Calculated properties

CuO2 (copper peroxide) (Fd-3m, no. 227) (+2% biaxial strain in the (001) plane, other dimensions held) was studied in PBEsol, where its computed band-gap energy equals 0.00 eV.
Within GW (G0W0 from PBE), ScGe2SbTe5 (P3m1, no. 156) (-3% biaxial strain in the (0001) plane) is found to have a computed band-gap energy of 0.52 eV.
Within PBE+D3, an isolated sheet of ordered In0.75Ga0.25S (-0.5% biaxial strain in its plane) is found to have a computed band-gap energy of 2.16 eV.
WHf2SiO8 (P3, no. 143) (on the lattice of WGe2SiO8) was studied in PBE, where its computed band-gap energy equals 0.00 eV.
lead tin arsenide (PbSnAs2) (R3m, no. 160) (at 4 GPa) was studied in LDA, where its computed band-gap energy equals 0.00 eV.
Experimentally, PbCl2 (Pnma) has a band gap of 4.86 eV (orthorhombic, 5 K, from n=1 and n=2 excitons, assumed hydrogenic, exciton series). Within HSE06@PBE, orthorhombic lead chloride is found to have a computed band-gap energy of 4.75 eV.
Re2S3Se (P-3m1) was studied in optB86b-vdW, where its computed band-gap energy equals 0.00 eV.
LiCuIBr (R3m, no. 160) was studied in PBE, where its computed band-gap energy equals 1.21 eV.
In experiments on InGaP2 (phase not stated) at ambient pressure, the band gap is 1.8 eV. Within r²SCAN, InGaP2 (P3m1) (at 6 GPa) is found to have a computed band-gap energy of 1.25 eV.
When unstrained BN (hexagonal, P63/mmc) is measured, the band gap is 6.4 eV (approximate). h-boron nitride (P6_3/mmc, no. 194) (+3% uniaxial strain along [0001], other dimensions held) was studied in HSE06, where its computed band-gap energy equals 4.97 eV.
When CsCl (Pm-3m) is measured, the band gap is 8.2 eV. rock-salt cesium chloride (Fm-3m, no. 225) was studied in PBEsol+D3, where its computed band-gap energy equals 5.00 eV.
ordered CuIn0.5Ga0.5O2 (P-3m1, no. 164) was studied in PBE+U, where its computed band-gap energy equals 0.70 eV.
Within PBEsol, Be3Zn3S4Se2 (Cm, no. 8) (+0.5% uniaxial strain along [001]) is found to have a computed band-gap energy of 2.69 eV.
As measured, Au (Fm-3m) has a band gap of 0 eV (a metal, no gap). Within PBE, dhcp gold is found to have a computed band-gap energy of 0.00 eV.
ordered Mg0.5Cd0.5Te (I-42d, no. 122) was studied in rSCAN, where its computed band-gap energy equals 2.13 eV.
Within r²SCAN, iron palladium silicide (FePdSi4) (R-3m, no. 166) is found to have a computed band-gap energy of 0.00 eV.